Simulation summary

NbTaN2(100) (space group Imm2), 8.8 Å thick layer
functional: rev-vdW-DF2
DOS near E_F (about ±0.2 eV): 0.521 states/eV per atom

NiPt3Si4(010) (space group P21/m), 7.1 Å thick layer
functional: r2SCAN+rVV10
DOS near E_F (about ±0.2 eV): 0.335 states/eV per atom

Mg2Li3 (space group C2/m)
functional: PBE
DOS near E_F (about ±0.2 eV): 0.442 states/eV per atom

B1 InN(001), 4.7 Å thick layer
functional: PBEsol
DOS near E_F (about ±0.2 eV): 0.103 states/eV per atom

beta-Sn(110), 10.5 Å thick layer
functional: PBEsol
remark: doubtful
DOS near E_F (about ±0.2 eV): 0.648 states/eV per atom

AgTi2 (space group I4/mmm)
functional: r2SCAN
DOS near E_F (about ±0.2 eV): 0.595 states/eV per atom
⟨v_F⟩: 3.804 10⁵ m/s

vulcanite CuTe (space group Pmmn)
functional: rev-vdW-DF2
DOS near E_F (about ±0.2 eV): 0.361 states/eV per atom
⟨v_F⟩: 7.096 10⁵ m/s

TaScGe4(110) (space group F222), 6.7 Å thick layer
functional: PBE
DOS near E_F (about ±0.2 eV): 0.467 states/eV per atom

hcp Os(10-10), 9.4 Å thick layer
functional: r2SCAN
DOS near E_F (about ±0.2 eV): 0.924 states/eV per atom

CoAl, (110) film, about 8 Å thick
functional: PBEsol
DOS near E_F (about ±0.2 eV): 0.740 states/eV per atom

Co2EuSi2(101) (space group I4/mmm), 3.6 Å thick layer
functional: PBE
remark: doubtful
DOS near E_F (about ±0.2 eV): 1.439 states/eV per atom
spin polarization P close to the Fermi level: 49.49 %

HfTe2 (space group P63mc), free-standing 2D crystal, 1 layer thick
functional: vdW-DF-C09
DOS near E_F (about ±0.2 eV): 0.278 states/eV per atom

ZrCo2Si2(100) (space group I4/mmm), 3.7 Å thick layer
functional: PBEsol
DOS near E_F (about ±0.2 eV): 0.931 states/eV per atom

FeB-type HfSi(001) (space group Pnma), 7.8 Å thick layer
functional: PW91
DOS near E_F (about ±0.2 eV): 0.783 states/eV per atom

NiSi (space group Pmmn), (001) surface, 14.0 Å film
functional: PBEsol
DOS near E_F (about ±0.2 eV): 0.392 states/eV per atom

W2NbS6 (space group Cm), free-standing 2D crystal, 2-layer slab
functional: r2SCAN+D3(BJ)
DOS near E_F (about ±0.2 eV): 0.310 states/eV per atom

θ-TaN (space group P-6m2), (11-20) surface, 5.9 Å film
functional: WC
DOS near E_F (about ±0.2 eV): 0.572 states/eV per atom

MoHfN2(11-20) (space group P-6m2), 4.4 Å thick layer
functional: PBEsol
DOS near E_F (about ±0.2 eV): 0.674 states/eV per atom

Pd2SiGe (space group Pmc21)
functional: LDA
DOS near E_F (about ±0.2 eV): 0.244 states/eV per atom

Fe4Mn3(0001) (space group R-3m), 5.6 Å thick layer
functional: r2SCAN
DOS near E_F (about ±0.2 eV): 0.767 states/eV per atom
spin polarization P close to the Fermi level: -35.51 %
largest atomic spin magnetic moment: 3.288 Bohr magnetons

Bi3Se4 (space group R-3m), free-standing 2D crystal, 2-layer slab
functional: r2SCAN+D4
DOS near E_F (about ±0.2 eV): 0.351 states/eV per atom

RbCs(010) (space group P21/m), 16.8 Å thick layer
functional: PBEsol
remark: doubtful: the k-mesh, or the interpolation on it, may be too coarse
DOS near E_F (about ±0.2 eV): 0.972 states/eV per atom

Ti2PtNiSi2 (space group Pmn21), (100) surface, 5.6 Å film
functional: PBEsol
DOS near E_F (about ±0.2 eV): 0.997 states/eV per atom

TiSSe (space group P3m1), free-standing 2D crystal, 3-layer slab
functional: optB88-vdW
DOS near E_F (about ±0.2 eV): 0.228 states/eV per atom

AlY2Si2(100) (space group Immm), 8.2 Å thick layer
functional: r2SCAN
remark: doubtful
DOS near E_F (about ±0.2 eV): 0.658 states/eV per atom

NiAs2 (space group Fm-3m), (111) surface, 10.0 Å film
functional: PW91
DOS near E_F (about ±0.2 eV): 0.428 states/eV per atom

MnFePBr (space group Pmm2)
functional: r2SCAN+rVV10
DOS near E_F (about ±0.2 eV): 0.723 states/eV per atom
⟨v_F⟩: 2.335 10⁵ m/s
spin polarization P close to the Fermi level: -21.52 %
largest atomic spin magnetic moment: 3.156 Bohr magnetons

NiCoSi2, film with its surfaces parallel to the (110) planes, t_film ≈ 9 Å, surface ∥ parent {110}_tet
functional: PBEsol
DOS near E_F (about ±0.2 eV): 0.571 states/eV per atom

Cu, film with its surfaces parallel to the (110) planes, ca. 11 Å thick
functional: r2SCAN
DOS near E_F (about ±0.2 eV): 0.275 states/eV per atom

LiGaTe2 (space group R3m)
functional: optB86b-vdW
remark: doubtful
DOS near E_F (about ±0.2 eV): 0.049 states/eV per atom

C40 NbSi2(0001), 10.9 Å thick layer
functional: PBE
DOS near E_F (about ±0.2 eV): 0.751 states/eV per atom

Pt4Os (space group R-3m)
functional: r2SCAN
DOS near E_F (about ±0.2 eV): 1.141 states/eV per atom